DFT results

adsorbed SiH3CH3 on the Ni-terminated δ-phase Ni2Si(100) slab (lattice parameters b < a < c) with a preadsorbed CH3 coverage of 7.6 nm⁻², 1.05 nm² cell by rev-vdW-DF2 (remark: a rough estimate, and no saddle) => E_pen through the adlayer (relative to the gas phase) 0.80 eV